First-principles data

crystal, space group, method, magnetic moment [μB/atom]
Cu4CdZnSn2S8, P-42m, r2SCAN+rVV10, 0.00